Computed values

RPBE on r2SCAN geometries run on titanium disilicide (space group No. 70), Au impurity, element-rich limits at μi = μi(pure element) or where a vacancy formation energy reaches zero, other compounds neglected (remark: not checked against measurements) finished: equilibrium activation energy for diffusion by the interstitial mechanism, relative to its most stable site (Ti-rich limit) = 3.22 eV, equilibrium activation energy for diffusion by the interstitial mechanism, relative to its most stable site (Si-rich limit) = 2.67 eV